Compound; System; Theory; Remark; Dissociation energy at 0 K [eV]
gas-phase dissociation AlCl2(OiPr)⁺ → AlCl(OiPr)⁺ (rearranged) + Cl; -; ωB97M-V//ωB97X-D3(BJ); not checked against measurements; 2.25
BH2F⁺ → BH2⁺ + F (gas phase); -; ωB97M-V//ωB97X-D3(BJ); not checked against measurements; 3.64
I⁻ + BO dissociation channel of isolated BOI⁻; -; ωB97M-V//ωB97X-D3(BJ); not checked against measurements; 1.40
gas-phase dissociation Hf(OiPr)4⁺ → Hf(OiPr)3⁺ + OiPr; -; ωB97M-V//ωB97X-D3(BJ); not checked against measurements; 2.20
gas-phase dissociation dmamp⁻ → (CH3)2NCH2C(CH3)2⁻ + O; parent molecule: 1-dimethylamino-2-methyl-2-propoxyl radical; ωB97M-V//ωB97X-D3(BJ); not checked against measurements; 5.79
gas-phase dissociation TaCl4(acac)⁻ → TaCl3(acac)⁻ + Cl; acac: acetylacetonato; ωB97M-V//ωB97X-D3(BJ); "not checked against measurements; spin-contaminated"; 4.31
the gas-phase dissociation AlCl2(OtBu)⁻ → AlCl2⁻ + OtBu; -; ωB97M-V//ωB97X-D3(BJ); not checked against measurements; 3.35
Cl⁻ + Zr(SiH3)Cl2 dissociation channel of isolated Zr(SiH3)Cl3⁻; -; ωB97M-V//ωB97X-D3(BJ); not checked against measurements; 3.40
gas-phase dissociation Ag(CNMe)⁺ → Ag⁺ + CNMe; CNMe: methyl isocyanide; ωB97M-V//ωB97X-D3(BJ); not checked against measurements; 2.26
the gas-phase dissociation PH(OH)⁻ → PH + OH⁻; -; ωB97M-V//ωB97X-D3(BJ); not checked against measurements; 2.89
gas-phase dissociation MeC≡CMe⁺ → CH3CC⁺ (rearranged) + CH3; parent molecule: 2-butyne; ωB97M-V//ωB97X-D3(BJ); not checked against measurements; 4.62
gas-phase dissociation GaMe(NH2)⁺ → GaMe⁺ + NH2; -; ωB97M-V//ωB97X-D3(BJ); not checked against measurements; 3.64
gas-phase dissociation Hf(MeCp)2Me(OMe)⁺ → Hf(MeCp)2(OMe) + CH3⁺; -; ωB97M-V//ωB97X-D3(BJ); not checked against measurements; 5.08
gas-phase dissociation CF3CF=CH2⁺ → CF3⁺ + CH2=CF; parent molecule: 2,3,3,3-tetrafluoropropene; ωB97M-V//ωB97X-D3(BJ); not checked against measurements; 2.94
gas-phase release of a singly charged bromine cation from AlClBr⁺ to form AlCl; -; ωB97M-V//ωB97X-D3(BJ); not checked against measurements; 6.21
gas-phase release of a singly charged fluorine cation from BF2Cl⁺ to form BFCl; -; ωB97M-V//ωB97X-D3(BJ); not checked against measurements; 12.25
gas-phase dissociation W(NtBu)2(NMe2)⁻ → W(NtBu)2⁻ + NMe2; -; ωB97M-V//ωB97X-D3(BJ); not checked against measurements; 3.88
IrO⁻(g) → Ir⁻(g) + O(g); -; ωB97M-V//ωB97X-D3(BJ); "not checked against measurements; includes a large, rough spin-orbit shift"; 5.04
gas-phase dissociation AlCl2(OPh)⁺ → AlCl(OPh) + Cl⁺; -; ωB97M-V//ωB97X-D3(BJ); not checked against measurements; 9.82
H⁻ + TiH2 dissociation channel of isolated TiH3⁻; -; ωB97M-V//ωB97X-D3(BJ); not checked against measurements; 2.97
gas-phase decomposition of the TeO2(OH)⁻ anion to OH⁻ and neutral TeO2; -; ωB97M-V//ωB97X-D3(BJ); not checked against measurements; 3.94
the gas-phase dissociation TiCp⁻ → Ti + Cp⁻; -; ωB97M-V//ωB97X-D3(BJ); "not checked against measurements; a ground state's spin is unsure"; 2.14
gas-phase dissociation Hf(CH2SiMe3)Cl3⁻ → Hf(CH2SiMe3)Cl2 + Cl⁻; -; ωB97M-V//ωB97X-D3(BJ); not checked against measurements; 2.67
removal of one neutral chlorine atom from gaseous TaF3Cl⁻ to leave TaF3⁻; -; ωB97M-V//ωB97X-D3(BJ); not checked against measurements; 5.39